At the DFT (PBE) level, Sb8Te3 in R-3m shows a total magnetic moment per atom of 0.0 μ_B/atom. At the r2SCAN meta-GGA level, Ta2W3Re2Ni2 in I4/mmm shows a total magnetic moment per atom of 0.0 μ_B/atom. At the HSE06 hybrid DFT level, BYF (BaY2F8) in C2/m shows a total magnetic moment per atom of 0.0 μ_B/atom. At the r2SCAN meta-GGA level, CrMoO4 in Pnc2 shows a highest magnetic moment on any atom of 2.43 μ_B, a saturation magnetic polarisation J_s of 0.74 T, a modulus of the electron spin polarization P(E_F) of 100 % and a ferromagnetic stabilization energy relative to the lowest competing magnetic order of 13.4 meV per magnetic atom. According to r2SCAN meta-GGA, Li2SrCaH6 in P4/mmm has a clamped-ion permittivity ε_∞ computed with the r2SCAN functional of 4.47. At the rev-vdW-DF2 level, rhombohedral perovskite cesium germanium chloride shows a computed E_g of 1.6 eV. At the DFT (PBE) level, BaGa2SiSe6 in P1 shows an average volume per atom of 28 Å³ per atom. According to DD-r2SCANH with spin-orbit coupling, Na3CuC4 in I-4m2 has a computed E_g of 4.0 eV. At the PBEsol+DMFT at 600 K with a fixed double counting, paramagnetic level, Cs2CoCrS4 in C2/m (double counting: fixed, kelvin: 600) shows a DMFT mass renormalization of 2.2, a coefficient of the T-linear electronic heat capacity per formula unit in DMFT of 77.0 mJ/(mol K²), a largest long-lived local moment along one axis in paramagnetic DMFT of 1.2 μ_B and a largest instantaneous local magnetic moment along one axis from DMFT of 2.04 μ_B. At the rev-vdW-DF2 level, AlZrO2N in P3m1 shows an average volume per atom of 12 Å³ per atom. At the r2SCAN+rVV10 level, Au3AlCl6 in C2/m shows a ρ of 6.22 g cm⁻³, a formation energy with respect to competing phases of 58 meV per atom and a cohesive energy per atom of 3.18 eV per atom. According to r2SCAN meta-GGA, BaV2H5O in I41md has a formation enthalpy of -0.8 eV per atom. According to r2SCAN meta-GGA, Be2AlSi2O7F in P312 has an average volume per atom of 9 Å³ per atom. At the r2SCAN meta-GGA level, ScTiNiB6 in Pmma shows a computed E_g of 0.0 eV. According to r2SCAN meta-GGA, CsReI2Cl2 in C2/c has a computed E_g of 1.9 eV. According to r2SCAN meta-GGA, W2Mn3B5 in Cmcm has a highest magnetic moment on any atom of 2.64 μ_B, a saturation magnetic polarisation J_s of 0.00 T, a modulus of the electron spin polarization P(E_F) of 0.0 % and a ferromagnetic stabilization energy relative to the lowest competing magnetic order of -60.5 meV per magnetic atom. According to HSE06 hybrid DFT, BaZrSe3 in Cmcm has a computed minimum direct energy gap of 1.30 eV. According to r2SCAN+U fit to orders, paramontroseite vanadium dioxide has a spin-wave bandwidth from exchange constants fitted to magnetic orderings of 104 meV, a Curie–Weiss temperature Θ_CW from exchange parameters fitted to magnetic orderings of 134 K and a magnon stiffness by total-energy mapping analysis of 117 meV Å². Experimentally, VO2 (phase not stated) has a Curie-Weiss temperature of -629 K (metallic phase above 340 K, magnetic susceptibility). According to r2SCAN+U, CaMn2PtO6 in Cmmm has a formation energy with respect to competing phases of 22 meV per atom and a density of states at the Fermi level of 0.18 per eV per atom. According to r2SCAN meta-GGA, the (110) surface plane of CsCl-type YPd has a WF of 3.2 eV. At the HSE06 hybrid DFT level, AgCuCl4 in P21/c shows a computed minimum direct energy gap of 0.34 eV. At the r2SCAN+rVV10 level, CsRb2Au3Bi2 in P63/mmc shows a bulk elastic modulus of 18 GPa. According to HSE06 hybrid DFT, CaCd(SeO3)2 in P21/c has a computed minimum direct energy gap of 5.39 eV. At the spin-polarised G0W0 from HSE06 level, rutile-type nickel fluoride shows a height of the lowest empty d state above the conduction band bottom from one-shot GW on top of HSE06 of 0.68 eV.